crystal  symmetry  theory  remark  heat of formation [eV per atom]
Ge2 Sn1 V1  P4̄m2  DFT (PBEsol)  -  0.6
La5 Sn3  P6₃/mcm  SCAN  doubtful: it includes the strain energy of another functional's geometry  -0.8
Ga1 N4 Sc2 Y1  C2/m  DFT (PBEsol)  -  -1.5
Al1 N8 Sc4 Y3  Pm  r2SCAN meta-GGA  doubtful: it includes the strain energy of another functional's geometry  -1.9